First-principles data

Ti(OiPr)4 adsorbed on β-Si3N4(0001) with 6.0 OH and 6.0 NH per nm², molecular adsorbate, areal density 0.67 nm⁻² / HSE06-D3//r2SCAN+rVV10 (remark: not checked against measurements; the surface is metastable, as it has a lower form) / adsorption energy, defined as E(adsorbate/surface) − E(surface) − E(free adsorbate): -1.38 eV
Ru(cymene)(chd) adsorbed on Ru(0001) precovered with 10.1 H per nm², 1.59 nm² cell, chd: 1,3-cyclohexadiene, cymene: p-cymene / rev-vdW-DF2 (remark: this method missed its lab check on clean surfaces; the search may have missed a lower arrangement of the layer) / energy of adsorption (negative = exothermic): -1.41 eV / change in E_ads with respect to the pristine surface (positive = less strongly bound): 0.43 eV
SiH3(NMe2) adsorbed on bare rutile TiO2(110), coverage 0.87 per nm², intact / r2SCAN+rVV10 (remark: not checked against measurements; depends on the slab's thickness; at best metastable, as a reacted form is lower in r2SCAN+rVV10) / adsorption energy, defined as E(adsorbate/surface) − E(surface) − E(free adsorbate): -1.21 eV
Si3H8 on Si-terminated RhSi(011) (MnP prototype, axes b < a < c) / RPBE//rev-vdW-DF2 (remark: the same calculation in rev-vdW-DF2 missed its lab check; some starts fell apart, so it may be short-lived) / energy of adsorption (negative = exothermic): 0.18 eV / reaction energy of formation from gaseous SiH4 and gaseous H2: 0.38 eV
HfCp(NMe2)3 adsorbed on chlorinated monoclinic HfO2(-111), with 2.3 terminal Cl and 6.9 bridging Cl per nm², molecular adsorbate, areal density 0.76 nm⁻² / RPBE-D3//r2SCAN+rVV10 (remark: not checked against measurements) / adsorption energy, defined as E(adsorbate/surface) − E(surface) − E(free adsorbate): -0.73 eV
SiMe3F adsorbed on Si(111), with one H on each top Si atom, coverage 0.87 per nm², intact / HSE06-D3//r2SCAN+rVV10 (remark: not checked against measurements) / adsorption energy, defined as E(adsorbate/surface) − E(surface) − E(free adsorbate): -0.37 eV
AlMe2(OiPr) adsorbed on hydroxylated bixbyite Y2O3(111), with 3.1 bridging OH per nm², coverage 0.52 per nm², intact / RPBE-D3//r2SCAN+rVV10 (remark: not checked against measurements; counts from the monomer, though the vapour can be largely dimers) / adsorption energy, defined as E(adsorbate/surface) − E(surface) − E(free adsorbate): -3.06 eV
SiCl4 on the fluorinated α-Al2O3 (0001) face with 5.1 on-top F and 5.1 bridging F per square nanometre, molecular adsorbate, areal density 0.73 nm⁻² / ωB97M-V//r2SCAN+rVV10 (remark: not checked against measurements) / adsorption energy, defined as E(adsorbate/surface) − E(surface) − E(free adsorbate): -0.41 eV